DFT results

a-In–Ga–Zn–O with cation ratio In:Ga:Zn = 2:1:3, Zn atom (bonded to 4 O at 1.94 to 2.09 Å), defect-free quenched configuration #6 by r2SCAN with semicore states (remark: such values missed their lab check; a learned potential made the glass) → C_Q(⁶⁷Zn) -13.1 MHz
amorphous oxide of Ga and Zn in the atomic ratio 1:5, Zn atom (bonded to 4 O; to 5 O without the defect; 2.44 Å from the defect) at an O vacancy (charge +2; the missing O was bonded to 1 Ga and 3 Zn; nearest metals Zn at 2.0 Å, Zn at 2.4 Å, Zn at 2.6 Å, Ga at 2.6 Å and Zn at 3.0 Å) by DFT-r2SCAN (remark: such values missed their lab check; a learned potential made the glass) → C_Q(⁶⁷Zn) 28.7 MHz, EFG asymmetry parameter η 0.80
amorphous In-Ga-Zn oxide (In:Ga:Zn = 1:3:2), Zn atom (with a share of the trapped electrons; neighbours O at 1.98, 2.02 and 2.10 Å; nearest metal Ga at 2.47 Å; 1.61 Å from the defect) at an O vacancy with one H 3.9 Å away (charge -1; as H on metal; the missing O was bonded to 1 Ga and 3 Zn; the metals nearest to the vacant site are Ga at 1.6 Å, Zn at 1.6 Å, Ga at 2.0 Å, Ga at 3.2 Å and Ga at 3.3 Å) by DFT-r2SCAN (remark: such values missed their lab check; a learned potential made the glass; it may ionize in a larger cell; metals trap two of the electrons, and in HSE06 such forms are almost never as stable as charge +1) → C_Q(⁶⁷Zn) 25.2 MHz, EFG asymmetry parameter η 0.27
a-In–Ga–Zn–O with cation ratio In:Ga:Zn = 2:3:1, Zn atom (bonded to 5 O at 1.95 to 2.42 Å), defect-free quenched configuration #7 by r2SCAN with semicore states (remark: such values missed their lab check; a learned potential made the glass) → C_Q(⁶⁷Zn) -21.0 MHz
a-In–Ga–Zn–O with cation ratio In:Ga:Zn = 1:1:2, Zn atom (bonded to 5 O; to 4 O without the defect; 1.85 Å from the defect) at an O vacancy (charge +2; the missing O was bonded to 2 In and 2 Zn; nearest metals Zn at 1.8 Å, In at 2.3 Å, In at 2.3 Å, Zn at 2.8 Å and Ga at 3.3 Å) by DFT-r2SCAN (remark: such values missed their lab check; a learned potential made the glass) → C_Q(⁶⁷Zn) -17.5 MHz, EFG asymmetry parameter η 0.73
a-In–Ga–Zn–O with cation ratio In:Ga:Zn = 5:1:6, Zn atom (bonded to 4 O; to 5 O without the defect; 2.68 Å from the defect) at an O vacancy with one H 2.7 Å away (charge -1; as H on metal; the missing O was bonded to 2 In and 2 Zn; the metals nearest to the vacant site are In at 1.7 Å, Zn at 1.9 Å, In at 2.0 Å, Zn at 2.7 Å and Ga at 3.6 Å) by HSE06 on r2SCAN geometries (remark: such values missed their lab check; a learned potential made the glass; it may ionize in a larger cell; metals trap two of the electrons, and in HSE06 such forms are almost never as stable as charge +1) → C_Q(⁶⁷Zn) -19.4 MHz
amorphous In-Ga-Zn oxide (In:Ga:Zn = 1:2:1), Zn atom (neighbours O at 1.86, 1.96, 1.97 and 2.11 Å; nearest metal Zn at 2.68 Å; 3.55 Å from the defect) at interstitial H (charge +1; as a hydroxyl; nearest metals Ga at 2.3 Å, In at 2.6 Å, Ga at 2.8 Å, Ga at 2.8 Å and Ga at 2.9 Å) by DFT-r2SCAN (remark: such values missed their lab check; a learned potential made the glass) → C_Q(⁶⁷Zn) -28.7 MHz, EFG asymmetry parameter η 0.69
amorphous Ga-Zn oxide (Ga:Zn = 1:1), Zn atom (bonded to 4 O and 1 H; to 4 O without the defect; 2.09 Å from the defect) at interstitial H (charge -1; as H on metal; nearest metals Ga at 1.6 Å, Zn at 2.1 Å, Ga at 2.9 Å, Zn at 3.0 Å and Zn at 3.3 Å) by DFT-r2SCAN (remark: such values missed their lab check; a learned potential made the glass; usually not the lowest form at this charge) → C_Q(⁶⁷Zn) -21.3 MHz, EFG asymmetry parameter η 0.52
amorphous oxide of Ga and Zn in the atomic ratio 1:2, Zn atom (with a share of the trapped electrons; neighbours O at 1.93, 2.03 and 2.07 Å; nearest metal Zn at 2.40 Å; 1.83 Å from the defect) at an O vacancy (charge 0; the missing O was bonded to 1 Ga and 3 Zn; nearest metals Zn at 1.7 Å, Zn at 1.8 Å, Zn at 1.9 Å, Ga at 3.0 Å and Zn at 3.2 Å) by LAK on r2SCAN geometries (remark: such values missed their lab check; a learned potential made the glass; includes a lasting rearrangement of the glass; the sign means little, as η is near 1) → C_Q(⁶⁷Zn) -19.0 MHz, EFG asymmetry parameter η 0.99
a-In–Ga–Zn–O with cation ratio In:Ga:Zn = 3:2:1, Zn atom (bonded to 4 O; to 5 O without the defect; 2.21 Å from the defect) at an O vacancy (charge 0; the missing O was bonded to 1 In, 1 Ga and 2 Zn; nearest metals In at 1.7 Å, Zn at 1.9 Å, Zn at 2.2 Å, Ga at 2.6 Å and In at 3.6 Å) by LAK on r2SCAN geometries (remark: such values missed their lab check; a learned potential made the glass; includes a lasting rearrangement of the glass) → C_Q(⁶⁷Zn) 13.4 MHz
a-In–Ga–Zn–O with cation ratio In:Ga:Zn = 1:1:4, Zn atom (with a share of the trapped electrons; neighbours O at 1.94, 1.96 and 2.13 Å; nearest metal Zn at 2.53 Å; 1.61 Å from the defect) at an O vacancy (charge 0; the missing O was bonded to 1 In and 2 Zn; nearest metals Zn at 1.6 Å, Zn at 1.7 Å, In at 1.8 Å, Zn at 2.8 Å and In at 3.0 Å) by HSE06 on r2SCAN geometries (remark: such values missed their lab check; a learned potential made the glass) → C_Q(⁶⁷Zn) 14.9 MHz, EFG asymmetry parameter η 0.44
amorphous oxide of Ga and Zn in the atomic ratio 2:1, Zn atom (bonded to 4 O at 1.90 to 2.15 Å), defect-free quenched configuration #3 by r2SCAN with semicore states (remark: such values missed their lab check; a learned potential made the glass; the sign means little, as η is near 1) → C_Q(⁶⁷Zn) 22.3 MHz
amorphous oxide of In and Zn in the atomic ratio 1:3, Zn atom (bonded to 4 O; 2.49 Å from the defect) at interstitial H (charge +1; as a hydroxyl; nearest metals Zn at 2.4 Å, Zn at 2.4 Å, Zn at 2.5 Å, Zn at 2.5 Å and In at 3.0 Å) by HSE06 on r2SCAN geometries (remark: such values missed their lab check; a learned potential made the glass; includes a lasting rearrangement of the glass) → C_Q(⁶⁷Zn) -18.4 MHz
amorphous oxide of In and Zn in the atomic ratio 1:1, Zn atom (bonded to 4 O at 1.90 to 2.03 Å) (the higher in coupling of 2 such), defect-free quenched configuration #5 by r2SCAN with semicore states (remark: such values missed their lab check; a learned potential made the glass) → C_Q(⁶⁷Zn) 24.7 MHz
a-In–Ga–Zn–O with cation ratio In:Ga:Zn = 2:1:2, Zn atom (bonded to 4 O; 2.53 Å from the defect) at interstitial H (charge +1; as a hydroxyl; nearest metals Zn at 2.5 Å, In at 2.7 Å, Zn at 2.7 Å, In at 2.8 Å and In at 3.5 Å) by DFT-r2SCAN (remark: such values missed their lab check; a learned potential made the glass; includes a lasting rearrangement of the glass; the sign means little, as η is near 1) → C_Q(⁶⁷Zn) -6.6 MHz, EFG asymmetry parameter η 0.92
amorphous oxide of In and Zn in the atomic ratio 1:2, Zn atom (bonded to 4 O; 2.52 Å from the defect) at interstitial H (charge +1; as a hydroxyl; nearest metals Zn at 2.5 Å, In at 2.6 Å, Zn at 2.6 Å, Zn at 2.6 Å and In at 3.0 Å) by HSE06 on r2SCAN geometries (remark: such values missed their lab check; a learned potential made the glass; includes a lasting rearrangement of the glass) → C_Q(⁶⁷Zn) 26.8 MHz
amorphous In-Zn oxide (In:Zn = 2:1), Zn atom (bonded to 5 O; 3.85 Å from the defect) at an O vacancy holding one H (charge +1; as H on metal; the missing O was bonded to 4 In; nearest metals In at 1.9 Å, In at 2.1 Å, In at 2.4 Å, In at 2.6 Å and In at 3.3 Å) by DFT-r2SCAN (remark: such values missed their lab check; a learned potential made the glass; the sign means little, as η is near 1) → C_Q(⁶⁷Zn) 18.6 MHz, EFG asymmetry parameter η 0.95
amorphous oxide of In and Zn in the atomic ratio 1:5, Zn atom (bonded to 4 O at 1.93 to 1.99 Å) (the higher in coupling of 2 such), defect-free quenched configuration #4 by LAK on r2SCAN geometries (remark: such values missed their lab check; a learned potential made the glass) → C_Q(⁶⁷Zn) 12.3 MHz
amorphous InGaZnO4 (cooled at 3 K/ps), Zn atom (bonded to 4 O; 2.89 Å from the defect) at an O vacancy (charge +2; the missing O was bonded to 1 In and 1 Ga; nearest metals In at 2.3 Å, Zn at 2.9 Å, Ga at 3.1 Å, In at 3.2 Å and In at 3.3 Å) by DFT-r2SCAN (remark: such values missed their lab check; a learned potential made the glass; includes a lasting rearrangement of the glass) → C_Q(⁶⁷Zn) -17.2 MHz, EFG asymmetry parameter η 0.72
a-In–Ga–Zn–O with cation ratio In:Ga:Zn = 3:1:1, Zn atom (bonded to 4 O; to 5 O without the defect; 2.07 Å from the defect) at an O vacancy with one H 3.9 Å away (charge +1; as H on metal; the missing O was bonded to 1 In and 3 Zn; the metals nearest to the vacant site are Zn at 2.0 Å, Zn at 2.1 Å, Zn at 2.4 Å, In at 2.5 Å and In at 3.0 Å) by DFT-r2SCAN (remark: such values missed their lab check; a learned potential made the glass) → C_Q(⁶⁷Zn) -18.0 MHz, EFG asymmetry parameter η 0.66
amorphous oxide of In and Zn in the atomic ratio 5:1, Zn atom (bonded to 4 O at 1.94 to 2.05 Å), defect-free quenched configuration #6 by r2SCAN with semicore states (remark: such values missed their lab check; a learned potential made the glass) → C_Q(⁶⁷Zn) -21.8 MHz
a-In–Ga–Zn–O with cation ratio In:Ga:Zn = 4:1:1, Zn atom (bonded to 4 O at 1.94 to 2.11 Å), defect-free quenched configuration #6 by r2SCAN with semicore states (remark: such values missed their lab check; a learned potential made the glass; the sign means little, as η is near 1) → C_Q(⁶⁷Zn) -17.6 MHz
a-In–Ga–Zn–O with cation ratio In:Ga:Zn = 1:3:6, Zn atom (bonded to 4 O; 3.31 Å from the defect) at interstitial H (charge -1; as H on metal; nearest metals Zn at 1.6 Å, Zn at 1.9 Å, Zn at 2.7 Å, Ga at 2.9 Å and Zn at 3.3 Å) by DFT-r2SCAN (remark: such values missed their lab check; a learned potential made the glass; usually not the lowest form at this charge; includes a lasting rearrangement of the glass) → C_Q(⁶⁷Zn) 41.5 MHz, EFG asymmetry parameter η 0.58